{"compound": "InMgSr3", "space_group": "#15", "system": "silicon substitutional on indium (Si_In), 1 out of 6", "method": "r²SCAN", "energy of substitution [eV]": 0.54}
{"compound": "Ge5PbRh8Si2", "space_group": "#1", "system": "intermediate pair", "method": "GGA-PBEsol", "DOS near EF (about ±0.4 eV) [states/eV per atom]": 0.435}
{"compound": "HfN5Ti2Zr2", "space_group": "#71", "system": "neutral antisite titanium on the zirconium sublattice (Ti_Zr), supercell size: 50 atoms, reference: pure elements", "method": "r²SCAN", "defect formation enthalpy ΔHf [eV]": 0.07}
{"compound": "Hf3Ti2S10", "system": "P substituting for S (site 3 of 5) in a sheet, 1 in 20", "method": "r²SCAN", "unit cell dimension a [Å]": 3.552, "unit-cell edge length b [Å]": 15.49, "thickness excluding van der Waals radii [Å]": 2.924, "doped-site bond distance d_avg, averaged over the 3 nearest neighbours [Å]": 2.445, "change in the in-plane area per atom [%]": -0.715}